DFT results

Within ωB97X-D3(BJ), the gas-phase ligand exchange RuOF4 + Zn(C2H5)2 → RuO(C2H5)F3 + Zn(C2H5)F is found to have a Ru-C distance (new bond in the first product) of 2.04 Å, a Ru-C Mayer bond order (new bond in the first product) of 0.95, a Hirshfeld charge on the Ru in the first product of 0.87 e, a Zn-F distance (new bond in the second product) of 1.76 Å, a Zn-F Mayer bond order (new bond in the second product) of 0.79 and a Hirshfeld charge on the Zn in the second product of 0.56 e.